{"compound": "low-density amorphous structure of InGaZnO4 at 5.24 grams per cubic centimetre", "system": "In atom (neighbours O at 2.05, 2.09, 2.10 and 2.16 Å; H at 1.97 Å; nearest metal Ga at 2.94 Å; 1.97 Å from the defect) at an O vacancy holding one H (charge 0; as H on metal; the missing O was bonded to 1 Ga and 2 Zn; nearest metals Ga at 1.7 Å, Zn at 1.8 Å, Zn at 1.8 Å, In at 3.1 Å and Zn at 3.5 Å)", "method": "r2SCAN meta-GGA", "remark": "a learned potential made the glass; it may ionize in a larger cell; this form is never the stable one in HSE06", "s-projected atomic spin population (PAW sphere) [electrons]": 0.015, "p-orbital spin population in the atom's PAW sphere [electrons]": 0.018, "local d spin magnetization in the PAW sphere [electrons]": 0.006}